Compound  Space group  System  Method  Result
gallium(III) nitride  P6_3mc  Cr substituting for Ga at an a-type threading edge dislocation (TED), Burgers vector 1/3⟨11-20⟩, line along [0001], glide plane (1-100), core structure: 8 ring, one defect per 10.4 Å of line  r2SCAN  distance between Cr and its closest neighboring atom at the core, charge 0 1.85 angstrom; Löwdin atomic charge of Cr at the dislocation core (defect charge state 0) 1.20 e; Hirshfeld μ(Cr), core site, charge state 0 2.57 Bohr magnetons; distance of the lowest-energy site from the dislocation core centre, charge state 0 0.3 angstrom; excess Voronoi volume of its most stable site in the clean dislocation core, for charge state 0 6.8 %
elemental silicon  Fd-3m  chromium replacing silicon at the Shockley partial of 90° character, Burgers vector 1/6⟨112⟩, line along ⟨110⟩, glide plane (111), core structure: glide set, with the double-period reconstruction, one defect per 15.4 Å of line  r2SCAN  distance between Cr and its closest neighboring atom at the core, charge -1 2.29 angstrom; Löwdin atomic charge of Cr at the dislocation core (defect charge state -1) 0.69 e; Hirshfeld μ(Cr), core site, charge state -1 2.92 Bohr magnetons; distance of the lowest-energy site from the dislocation core centre, charge state -1 0.1 angstrom; excess Voronoi volume of its most stable site in the clean dislocation core, for charge state -1 2.3 %